DFT results

amorphous Si–Al–Ba–O–N (26.4 at.% Si, 6.8 at.% Al, 6.8 at.% Ba, 40.8 at.% O and 19.2 at.% N) / r²SCAN+rVV10 (remark: a learned potential made the glass) / mass density (ρ): 3.409 g/cc / Young's modulus: 109 GPa / mean coordination of the cations: 4.74 / average nearest-neighbor bond length: 2.053 Å / energy of formation: -2.45 eV per atom
amorphous Hf62Ti38 oxide / DFT-r2SCAN (remark: a learned potential made the glass) / dielectric constant κ (static): 21.2
amorphous Zn–Ga–In–O (25.7 at.% Zn, 12.2 at.% Ga, 7.2 at.% In and 54.9 at.% O) / r²SCAN+rVV10 (remark: a learned potential made the glass) / mass density (ρ): 5.765 g/cc / Young's modulus: 100 GPa / mean coordination of the cations: 4.52 / average nearest-neighbor bond length: 1.991 Å / energy of formation: -1.72 eV per atom
amorphous SiSbTeS (atomic ratio Si:Sb:Te:S = 11:21:29.2:38.8) / r²SCAN+D3 (remark: a learned potential made the glass) / ΔEf: -0.254 eV per atom
amorphous Si–Ba–O–N (26.1 at.% Si, 16 at.% Ba, 37 at.% O and 20.8 at.% N) / r²SCAN with HSE06's shift (remark: a learned potential made the glass) / calculated Tauc gap energy ET: 4.52 eV / refractive index (633 nm): 1.800
amorphous In–Sn–O (19.4 at.% In, 17.2 at.% Sn and 63.4 at.% O) / r²SCAN+rVV10 (remark: a learned potential made the glass) / mass density (ρ): 6.711 g/cc / Young's modulus: 114 GPa / mean coordination of the cations: 5.77 / average nearest-neighbor bond length: 2.117 Å / energy of formation: -1.77 eV per atom
amorphous In–Al–W–O (28.6 at.% In, 6.5 at.% Al, 3.1 at.% W and 61.8 at.% O) / DFT-r2SCAN (remark: a learned potential made the glass) / dielectric constant κ (static): 15.9
amorphous Si66Ca34 oxynitride with 26% N / r²SCAN with HSE06's shift (remark: a learned potential made the glass) / calculated Tauc gap energy ET: 5.57 eV / refractive index (633 nm): 1.726
amorphous Zn–Ga–In–O (16 at.% Zn, 15.6 at.% Ga, 11.7 at.% In and 56.8 at.% O) / DFT-r2SCAN (remark: a learned potential made the glass) / dielectric constant κ (static): 13.5
amorphous Al–Si–B–Mg–O–N (16 at.% Al, 13.1 at.% Si, 6.7 at.% B, 6.3 at.% Mg, 40.5 at.% O and 17.4 at.% N) / r²SCAN+rVV10 (remark: a learned potential made the glass) / average nearest-neighbor bond length: 1.769 Å / energy of formation: -2.40 eV per atom
amorphous Al59Si16Ba14Y11 oxide / r²SCAN with HSE06's shift (remark: a learned potential made the glass) / calculated Tauc gap energy ET: 6.02 eV / refractive index (633 nm): 1.685
amorphous Hf–Al–Zr–La–O (20.8 at.% Hf, 5.6 at.% Al, 5.6 at.% Zr, 2.8 at.% La and 65.3 at.% O) / DFT-r2SCAN (remark: a learned potential made the glass) / dielectric constant κ (static): 19.6
amorphous Al56Ba44 oxynitride with 23% N / r²SCAN+rVV10 (remark: a learned potential made the glass) / mass density (ρ): 4.443 g/cc / Young's modulus: 74.1 GPa / mean coordination of the cations: 5.19 / average nearest-neighbor bond length: 2.377 Å / energy of formation: -2.69 eV per atom
amorphous B53Al40Ge7 oxide / r²SCAN with HSE06's shift (remark: a learned potential made the glass) / calculated Tauc gap energy ET: 6.11 eV / refractive index (633 nm): 1.548
amorphous Zn40Al31Ga29 oxide / r²SCAN with HSE06's shift (remark: a learned potential made the glass) / refractive index (633 nm): 1.825
amorphous La–Al–Hf–O–N (22.2 at.% La, 12.2 at.% Al, 9.1 at.% Hf, 30 at.% O and 26.6 at.% N) / r²SCAN with HSE06's shift (remark: a learned potential made the glass) / calculated Tauc gap energy ET: 3.25 eV / refractive index (633 nm): 2.296
amorphous Si–Ca–Y–O–N (21.9 at.% Si, 14 at.% Ca, 7.9 at.% Y, 29.8 at.% O and 26.5 at.% N) / r²SCAN with HSE06's shift (remark: a learned potential made the glass) / calculated Tauc gap energy ET: 4.27 eV / refractive index (633 nm): 1.908
amorphous Si45Al32P23 oxide / DFT-r2SCAN (remark: a learned potential made the glass) / dielectric constant κ (static): 4.50
amorphous La–Nb–Si–Te–O (13.4 at.% La, 12.1 at.% Nb, 5.7 at.% Si, 2.3 at.% Te and 66.4 at.% O) / r²SCAN+rVV10 (remark: a learned potential made the glass) / mass density (ρ): 5.100 g/cc / Young's modulus: 74.4 GPa / mean coordination of the cations: 5.99 / average nearest-neighbor bond length: 2.200 Å / energy of formation: -3.15 eV per atom
amorphous As37Se39Te24 / r²SCAN with HSE06's shift (remark: a learned potential made the glass; this method failed a lab check: Tauc gap, between like materials) / calculated Tauc gap energy ET: 1.10 eV
amorphous Sn48In30Ga22 oxide / DFT-r2SCAN (remark: a learned potential made the glass) / dielectric constant κ (static): 14.2
amorphous Si–Y–Ca–O (20.1 at.% Si, 13.2 at.% Y, 3.3 at.% Ca and 63.4 at.% O) / r²SCAN with HSE06's shift (remark: a learned potential made the glass) / calculated Tauc gap energy ET: 6.42 eV / refractive index (633 nm): 1.702
TaSi glass (atomic ratio Ta:Si = 76:24) / DFT-r2SCAN (remark: a learned potential made the glass) / mass density (ρ): 13.91 g/cc / mean coordination number (MCN): 12.3 / average nearest-neighbor bond length: 2.911 Å / energy of formation: -0.181 eV per atom
amorphous Si61B39 oxynitride with 23% N / DFT-r2SCAN (remark: a learned potential made the glass) / dielectric constant κ (static): 4.28
amorphous Al–Hf–O–N (34 at.% Al, 8.5 at.% Hf, 36.2 at.% O and 21.3 at.% N) / DFT-r2SCAN (remark: a learned potential made the glass) / dielectric constant κ (static): 11.7
amorphous Si–Zn–P–O (22.3 at.% Si, 9.7 at.% Zn, 3.9 at.% P and 64.1 at.% O) / r²SCAN with HSE06's shift (remark: a learned potential made the glass) / calculated Tauc gap energy ET: 5.00 eV / refractive index (633 nm): 1.544
amorphous SiAsTeSe (atomic ratio Si:As:Te:Se = 13:28:52.5:6.5) / r²SCAN+D3 (remark: a learned potential made the glass) / ΔEf: 0.0366 eV per atom
amorphous SnSbTe (atomic ratio Sn:Sb:Te = 13:8:79) / r²SCAN with HSE06's shift (remark: a learned potential made the glass) / refractive index (1550 nm): 5.146
amorphous Zr–Ta–O (16.4 at.% Zr, 14.5 at.% Ta and 69.1 at.% O) / DFT-r2SCAN (remark: a learned potential made the glass) / dielectric constant κ (static): 22.2
amorphous Nb57Hf31Ta12 oxide / r²SCAN+rVV10 (remark: a learned potential made the glass) / mass density (ρ): 5.840 g/cc / Young's modulus: 73.7 GPa / mean coordination of the cations: 5.88 / average nearest-neighbor bond length: 2.019 Å / energy of formation: -3.10 eV per atom
amorphous Mg50Al30Si10Ta10 oxide / DFT-r2SCAN (remark: a learned potential made the glass) / ΔEf: -2.961 eV per atom
amorphous Hf–Al–Ta–O (15 at.% Hf, 11.6 at.% Al, 7.5 at.% Ta and 66 at.% O) / r²SCAN+rVV10 (remark: a learned potential made the glass) / mass density (ρ): 7.429 g/cc / Young's modulus: 143 GPa / mean coordination of the cations: 5.74 / average nearest-neighbor bond length: 2.002 Å / energy of formation: -3.40 eV per atom